| Crystal | Case | Theory | Remark | Result |
|---|---|---|---|---|
| the gas-phase ion-pair formation e⁻ + W(CO)4(N2) → W(CO)4⁻ + N2⁺ + e⁻ | - | ωB97M-V//ωB97X-D3(BJ) | not checked against measurements | 0 K thermochemical threshold energy 15.05 eV |
| O vacancy with added Cl near the interface of orthorhombic Hf0.5Zr0.5O2(100) on amorphous SiO2 | 0.3 Å beyond interface 1, inside orthorhombic Hf0.5Zr0.5O2 | DFT-HSE06 | one site in one model; this method missed its lab check | isotropic O-17 hyperfine coupling constant of the atom with the largest spin density, charge state +2 -122.8 MHz |
| fluorinated monoclinic HfO2(001), with 7.6 bridging F per nm² | etch step HCl(g) → Cl (on 1 Hf) + H (on 1 O) (HCl splitting its H-Cl bond, starting over Hf and O), periodic surface cell, 1.06 nm² in area | RPBE//r²SCAN+rVV10 | not checked against measurements; the surface is metastable, as it has a lower form | energy of the product relative to the separated reactants -0.61 eV |
| InAs (F-43m) with Ge on 3.12% of the As sites (5.6×10²⁰ cm⁻³) | periodic array of neutral dopants, at the undoped r2SCAN+rVV10 lattice, site symmetry -43m | DFT-r2SCAN | not checked against measurements | average Ge nearest-neighbor distance 2.586 angstrom; off-centre displacement of germanium 0.00 angstrom; average nearest-neighbor distance of the replaced atom in the undoped crystal 2.634 angstrom |
| amorphous indium zinc oxide with an atomic In:Zn ratio of 5:1 | O atom (bonded to 4 In; to 3 In without the defect; 2.65 Å from the defect) at interstitial H (charge -1; as H on metal; nearest metals In at 1.8 Å, In at 2.6 Å, In at 2.7 Å, In at 3.0 Å and In at 3.1 Å) | DFT-r2SCAN | such values missed their lab check; a learned potential made the glass; usually not the lowest form at this charge | C_Q(¹⁷O) -2.86 MHz; EFG asymmetry parameter η 0.71 |
| dried amorphous SiO2 substrate with exposed, strained silicon sites and 1.4 × 10¹⁴ free OH groups per cm² | C atom (bonded to 3 H and C) of intact adsorbed EtSH, at a coverage of 0.69/nm² | HSE06 ΔSCF on r²SCAN+rVV10 geometries | not checked against measurements; one small patch, and a learned potential made the glass; the surface is metastable, as it has a lower form; at best metastable, as a reacted form is lower | binding-energy shift of the C 1s photoelectron peak relative to C attached to 3 H and one C in gaseous ethanethiol 0.45 eV |
| Cu(111) (clean surface) | reaction [Cl]* + Hf(NMe2)4 → NMe2* + [Cl]Hf(NMe2)3 (Hf(NMe2)4 = tetrakis(dimethylamido)hafnium) at a full inhibitor layer of trichloro(propyl)silane (bound by Si(nPr)Cl3 → SiC3H7Cl2* + Cl*; 2.0 per nm²), 1.48 nm² of surface per supercell | optB88-vdW//r²SCAN+rVV10 | not checked against measurements; from a constrained structure, not a true saddle | TS energy relative to separated reactants -0.03 eV; ETS − EIS, with the adsorbed state as initial state (IS) 0.90 eV |
| gaseous PdCp(allyl) | name: (allyl)(cyclopentadienyl)palladium | ωB97M-V without VV10//ωB97X-D3(BJ) | not checked against measurements | mean static electronic polarisability 18.9 Å³ |